a-Pb0.5Ba0.35Bi0.15Ox was studied in r2SCAN+rVV10 (remark: a learned potential made the glass), where its dens. equals 7.12 g/cm³. amorphous Ge31Sb22Se47 was studied in r2SCAN+rVV10 (remark: a learned potential made the glass; this method failed its lab check; its conductivities tend to be low), where its thermal conductivity (Allen-Feldman, 300 K) equals 0.173 W/(m K) and its heat diffusivity at 300 K equals 0.124 mm²/s. Within r2SCAN+rVV10, a-Si-Al-O-N (cation ratio Si:Al = 95:5, N/(N+O) = 0.44) (remark: a learned potential made the glass) is found to have a glass-limit thermal conductivity at 300 K from Cahill's formula of 1.4 W/(m K), a high-temperature limit of the Cahill-Pohl minimum thermal conductivity of 1.8 W/(m K), a longitudinal sound velocity of 7.93 km/s and a shear-wave velocity V_S of 4.65 km/s. amorphous Zr57Ba33Ti10 oxide was studied in r2SCAN+rVV10 (remark: a learned potential made the glass; this method failed its lab check; its conductivities tend to be low), where its vibrational thermal conductivity at 100 K in the Allen–Feldman model equals 0.360 W/(m K), its vibrational thermal conductivity at 150 K in the Allen–Feldman model equals 0.481 W/(m K), its vibrational thermal conductivity at 200 K in the Allen–Feldman model equals 0.568 W/(m K), its vibrational thermal conductivity at 250 K in the Allen–Feldman model equals 0.628 W/(m K), its vibrational thermal conductivity at 400 K in the Allen–Feldman model equals 0.722 W/(m K) and its vibrational thermal conductivity at 500 K in the Allen–Feldman model equals 0.751 W/(m K).